Formula & Space group & System & Method & Remark & Result \\
\hline
Pb2TiSnO6 & P4/mmm & on the lattice of Ca2TiSnO6 & DFT-PBEsol & - & harmonic mean of the directional hole effective masses 0.442 m_0 \\
ordered Hf0.75Ti0.25O2 & Immm, no. 71 & ε_[100] = -1.5%, uniaxial & DFT-PBEsol & doubtful & CBM effective mass 1.24 m_0 \\